Computed values

| formula | case | method | remark | average metal–oxygen bond distance for O bonded to 2 cations at the negatively poled surface [Å] | average Bader charge of 2-fold cation-coordinated oxygen at the negatively polarized surface [e] | average metal–oxygen bond distance for O bonded to 3 cations at the negatively poled surface [Å] | average Bader charge of 3-fold cation-coordinated oxygen at the negatively polarized surface [e] | average metal–oxygen bond distance for O bonded to 4 cations at the negatively poled surface [Å] | average Bader charge of 4-fold cation-coordinated oxygen at the negatively polarized surface [e] |
|---|---|---|---|---|---|---|---|---|---|
| substrate-free HfO2 film with a thickness of 5 cation layers, cut parallel to the (111) plane of the polar Pca21 crystal | polar axis along c, under -1.5% biaxial strain, clean surfaces | r2SCAN+rVV10 | not checked against measurements | 1.98 | -1.25 | 2.11 | -1.33 | 2.18 | -1.33 |